Computed values

Within DFT (LDA), the (1 1 1) LuMg3 surface in Pm-3m (10.4 Å film) is found to have a work function of 3.74 eV.